1. ReMoO5 (rhenium molybdenum oxide) (space group Cc), biaxial ε∥ = +2%, (100) plane: WC density of states within about 0.4 eV of the Fermi level 0.379 states/eV per atom
2. Hf3Ta3BC5 (space group Cm), +1.6% biaxial strain in the (001) plane, other dimensions held: PBEsol density of states within about 0.4 eV of the Fermi level 0.273 states/eV per atom, energy relative to the unstrained cell 12.45 meV/atom, mean in-plane stress, positive in tension 10.23 GPa
3. ordered ScTaAl1.5Ga0.5Si2 (space group C2), biaxial ε∥ = -1%, (001) plane: PBE density of states within about 0.4 eV of the Fermi level 0.651 states/eV per atom, energy relative to the unstrained cell 2.710 meV/atom, mean in-plane stress, positive in tension -2.630 GPa
4. La3TiAl2O9 (lanthanum titanium aluminum oxide) (space group P4/mmm): PBE density of states within about 0.4 eV of the Fermi level 0.187 states/eV per atom, spin polarisation near the Fermi level 28.65 %
5. VWSe2Te2 (space group P3m1): r2SCAN density of states within about 0.4 eV of the Fermi level 0.206 states/eV per atom, spin polarisation near the Fermi level -25.06 %, largest spin moment on one atom 1.022 μB
6. MoTeO6 (space group Pmn2_1), biaxial ε∥ = -1%, (010) plane: PBE (remark: doubtful) density of states within about 0.4 eV of the Fermi level 0.183 states/eV per atom
7. NbW2MoSe8 (niobium tungsten molybdenum selenide) (space group P-6m2), biaxial ε∥ = -4.5%, (0001) plane: GFN1-xTB (tight binding) density of states within about 0.4 eV of the Fermi level 0.318 states/eV per atom, energy relative to the unstrained cell 41.81 meV/atom, mean in-plane stress, positive in tension -8.306 GPa
8. ordered Mg0.5Zn0.5In2N2F2 (space group F-43m): r2SCAN (remark: doubtful) density of states within about 0.4 eV of the Fermi level 0.165 states/eV per atom
9. Co3Pt2Si10 (cobalt platinum silicide) (space group I4/mmm): WC density of states within about 0.4 eV of the Fermi level 0.233 states/eV per atom
10. Sn3Si3C2Ge4 (space group Pmm2), -1% biaxial strain in the (100) plane: PBEsol density of states within about 0.4 eV of the Fermi level 0.141 states/eV per atom, energy relative to the unstrained cell 1.076 meV/atom, mean in-plane stress, positive in tension -0.921 GPa
11. intermetallic RbFe2Bi2 (space group I4/mmm), without spin polarization: PBE density of states within about 0.4 eV of the Fermi level 1.298 states/eV per atom
12. Hf2ZrNbTe8 (space group P-3m1): PBE+D3(BJ) density of states within about 0.4 eV of the Fermi level 0.420 states/eV per atom